Task: estimate the r2SCAN+U result for triclinic Fe32O35 [No. 1].
Answer: bulk modulus K 159 GPa

Q: What does r2SCAN+U+rVV10 give for monoclinic Cs2NaLuAl2V8Si14O46 [No. 3]?
A: The mean atomic volume is 14.0 Å³/atom.